{"compound": "IrNb9", "space_group": "C2/m, No. 12", "method": "PBEsol", "formation energy [eV/atom]": -0.2}
{"compound": "Cu2Pt", "space_group": "P-3m1, No. 164", "method": "HSE06", "remark": "doubtful: it includes the strain energy of another functional's geometry", "formation energy [eV/atom]": -0.2}
{"compound": "ZnPd2Mg3", "space_group": "Cmmm, No. 65", "method": "LDA", "remark": "doubtful: it includes the strain energy of another functional's geometry", "formation energy [eV/atom]": -0.5}
{"compound": "Cu2C3S3", "space_group": "P-1, No. 2", "method": "r²SCAN", "formation energy [eV/atom]": 0.0}